First-principles data

formula	symmetry	case	theory	density of states within about 0.4 eV of the Fermi energy [states/eV per atom]
Hf7NbRh2Zn2	Cm	close pair	GAM	0.671
monoclinic InPd<sub>3</sub>Sn<sub>2</sub>	No. 12	In-site Ga (Ga<sub>In</sub>), substitution level 1/6	r2SCAN meta-GGA	0.425
monoclinic Cu<sub>8</sub>InMg<sub>3</sub>	No. 8	neutral Mg vacancy (V<sub>Mg</sub>) (next to 12 Cu, 1 In and 3 Mg), simulation box of 36 atoms	DFT (PBEsol)	0.380
WC-type CMo	-	-	HSE06 hybrid DFT	0.164